When solid Ta(hmds)(CH2tBu)2(C3H9NSi) (CH2tBu has SMILES CC(C)(C)[CH2-], C3H9NSi has SMILES C[Si](C)(C)[N-2]) (molecular crystal, space group P-1, 4 formula units per primitive cell) is calculated with r²SCAN+rVV10//rev-vdW-DF2 (remark: the same calculation in rev-vdW-DF2 missed its lab check on differences between like compounds), the magnitude of the static lattice energy (vibrations neglected) is 132.3 kJ mol⁻¹ and the Δ_subH at 298 K (approximated by static Δ_subE − 2RT) is 127.3 kJ mol⁻¹.
When solid Co(C9H18N)4 (C9H18N has SMILES CC(C)(C)C(=[N-])C(C)(C)C) (molecular crystal, space group P-1, 2 formula units per primitive cell) is calculated with r²SCAN+rVV10//rev-vdW-DF2 (remark: the same calculation in rev-vdW-DF2 missed its lab check on differences between like compounds; the functionals differ unusually, so an electronic state is unsure), the magnitude of the static lattice energy (vibrations neglected) is 166.9 kJ mol⁻¹ and the Δ_subH at 298 K (approximated by static Δ_subE − 2RT) is 162.0 kJ mol⁻¹.
When solid Al2Mg(acac)4(OiPr)4 (molecular crystal, space group Ccce, 2 formula units per primitive cell) is calculated with rev-vdW-DF2 (remark: this method missed its lab check on differences between like compounds; this functional's sublimation energies depend on the pseudopotentials), the magnitude of the static lattice energy (vibrations neglected) is 191.1 kJ mol⁻¹, the molar enthalpy of sublimation at T = 298 K is 188.7 kJ mol⁻¹, the static sublimation energy without molecular relaxation is 200.2 kJ mol⁻¹ and the conformational energy change from the in-crystal to the relaxed gas-phase geometry is -9.1 kJ mol⁻¹.
When solid In(C13H30N3S)(Me)2 (C13H30N3S has SMILES CC(C)(C)N=S(C)(=NC(C)(C)C)[N-]C(C)(C)C) (molecular crystal, space group P21/c, 8 formula units per primitive cell, hypothetical packing copied from the Al analogue, an ordered model of a disordered crystal) is calculated with PBE0-D4//rev-vdW-DF2 (remark: the same calculation in rev-vdW-DF2 missed its lab check on differences between like compounds; the real compound may be bridged, and far less volatile), the magnitude of the static lattice energy (vibrations neglected) is 96.6 kJ mol⁻¹, the Δ_subH at 298 K (approximated by static Δ_subE − 2RT) is 91.6 kJ mol⁻¹ and the D4 dispersion contribution to the static sublimation energy is 107.0 kJ mol⁻¹.
When solid Zr(C5Me5)2H2 (molecular crystal, space group P21212, 8 formula units per primitive cell) is calculated with r²SCAN+rVV10//rev-vdW-DF2 (remark: the same calculation in rev-vdW-DF2 missed its lab check on differences between like compounds), the magnitude of the static lattice energy (vibrations neglected) is 127.0 kJ mol⁻¹ and the Δ_subH at 298 K (approximated by static Δ_subE − 2RT) is 122.1 kJ mol⁻¹.
We ran r²SCAN+rVV10//rev-vdW-DF2 on solid Ca(C5Me5)2(thf)2 (molecular crystal, space group C2/c, 4 formula units per primitive cell, hypothetical packing copied from the Sr analogue) (remark: the same calculation in rev-vdW-DF2 missed its lab check on differences between like compounds) and found that its magnitude of the static lattice energy (vibrations neglected) is 177.3 kJ mol⁻¹ and its Δ_subH at 298 K (approximated by static Δ_subE − 2RT) is 172.3 kJ mol⁻¹.
We ran rev-vdW-DF2 on the sublimation Cu4(O2CCF3)4(s) → Cu4(O2CCF3)4(g) (molecular crystal, space group P21/c, 4 formula units per primitive cell, an ordered model of a disordered crystal) (remark: this method missed its lab check on differences between like compounds; this functional's sublimation energies depend on the pseudopotentials) and found that its magnitude of the static lattice energy (vibrations neglected) is 134.2 kJ mol⁻¹, its Δ_subH at 298 K (approximated by static Δ_subE − 2RT) is 129.3 kJ mol⁻¹, its static sublimation energy without molecular relaxation is 149.6 kJ mol⁻¹ and its conformational energy change from the in-crystal to the relaxed gas-phase geometry is -15.4 kJ mol⁻¹.
We ran r²SCAN-D4//rev-vdW-DF2 on crystalline FeMn₂(CO)₁₄ (molecular crystal, space group C2/m, 2 formula units per primitive cell) (remark: the same calculation in rev-vdW-DF2 missed its lab check on differences between like compounds) and found that its magnitude of the static lattice energy (vibrations neglected) is 110.5 kJ mol⁻¹, its molar enthalpy of sublimation at T = 298 K is 105.7 kJ mol⁻¹ and its D4 dispersion contribution to the static sublimation energy is 75.6 kJ mol⁻¹.
When solid MnSn(C12H26N2)(C5H5)(CO)2 (C12H26N2 has SMILES CC([N-]C(C)(C)C)C(C)[N-]C(C)(C)C) (molecular crystal, space group P21/c, 4 formula units per primitive cell, an ordered model of a disordered crystal) is calculated with PBE0-D4//rev-vdW-DF2 (remark: the same calculation in rev-vdW-DF2 missed its lab check on differences between like compounds), the magnitude of the static lattice energy (vibrations neglected) is 123.3 kJ mol⁻¹, the Δ_subH at 298 K (approximated by static Δ_subE − 2RT) is 118.3 kJ mol⁻¹ and the D4 dispersion contribution to the static sublimation energy is 139.3 kJ mol⁻¹.
We ran r²SCAN+rVV10//rev-vdW-DF2 on solid Fe(C17H23)2 (C17H23 has SMILES Cc1ccc(C)[c-]2c(C(C)C)cc(C(C)C)c12) (molecular crystal, space group P-1, 4 formula units per primitive cell) (remark: the same calculation in rev-vdW-DF2 missed its lab check on differences between like compounds) and found that its magnitude of the static lattice energy (vibrations neglected) is 158.2 kJ mol⁻¹ and its Δ_subH at 298 K (approximated by static Δ_subE − 2RT) is 153.2 kJ mol⁻¹.
We ran r²SCAN-D4//rev-vdW-DF2 on solid Co(tmeda)(C3H9SSi)2 (C3H9SSi has SMILES C[Si](C)(C)[S-]) (molecular crystal, space group C2/c, 6 formula units per primitive cell) (remark: the same calculation in rev-vdW-DF2 missed its lab check on differences between like compounds) and found that its magnitude of the static lattice energy (vibrations neglected) is 128.2 kJ mol⁻¹, its Δ_subH at 298 K (approximated by static Δ_subE − 2RT) is 123.2 kJ mol⁻¹ and its D4 dispersion contribution to the static sublimation energy is 76.5 kJ mol⁻¹.
We ran rev-vdW-DF2 on solid Fe(C4H6O2)(CO)4 (C4H6O2 has SMILES C=CC(=O)OC) (molecular crystal, space group P21/c, 4 formula units per primitive cell) (remark: this method missed its lab check on differences between like compounds; this functional's sublimation energies depend on the pseudopotentials) and found that its magnitude of the static lattice energy (vibrations neglected) is 91.5 kJ mol⁻¹, its Δ_subH at 298 K (approximated by static Δ_subE − 2RT) is 86.6 kJ mol⁻¹, its static sublimation energy without molecular relaxation is 94.4 kJ mol⁻¹ and its conformational energy change from the in-crystal to the relaxed gas-phase geometry is -2.8 kJ mol⁻¹.
When solid Hf(C15H28N3)(NMe2)3 (C15H28N3 has SMILES CN(C)C(=NC1CCCCC1)[N-]C1CCCCC1) (molecular crystal, space group P21/c, 4 formula units per primitive cell, hypothetical packing copied from the Ti analogue) is calculated with PBE0-D4//rev-vdW-DF2 (remark: the same calculation in rev-vdW-DF2 missed its lab check on differences between like compounds), the magnitude of the static lattice energy (vibrations neglected) is 117.5 kJ mol⁻¹, the Δ_subH at 298 K (approximated by static Δ_subE − 2RT) is 112.5 kJ mol⁻¹ and the D4 dispersion contribution to the static sublimation energy is 140.2 kJ mol⁻¹.
When solid Al(C13H25N2)(C4H9)2 (C13H25N2 has SMILES CC(=CC(C)=NC(C)(C)C)[N-]C(C)(C)C, C4H9 has SMILES [CH2-]C(C)C) (molecular crystal, space group P21/c, 4 formula units per primitive cell) is calculated with r²SCAN+rVV10//rev-vdW-DF2 (remark: the same calculation in rev-vdW-DF2 missed its lab check on differences between like compounds), the magnitude of the static lattice energy (vibrations neglected) is 138.6 kJ mol⁻¹ and the Δ_subH at 298 K (approximated by static Δ_subE − 2RT) is 133.6 kJ mol⁻¹.
When solid Fe(C20H28) (C20H28 has SMILES CC(C)(C)C([c-]1cccc1)C([c-]1cccc1)C(C)(C)C) (molecular crystal, space group Pbca, 8 formula units per primitive cell) is calculated with PBE0-D4//rev-vdW-DF2 (remark: the same calculation in rev-vdW-DF2 missed its lab check on differences between like compounds), the magnitude of the static lattice energy (vibrations neglected) is 102.7 kJ mol⁻¹, the Δ_subH at 298 K (approximated by static Δ_subE − 2RT) is 97.7 kJ mol⁻¹ and the D4 dispersion contribution to the static sublimation energy is 118.0 kJ mol⁻¹.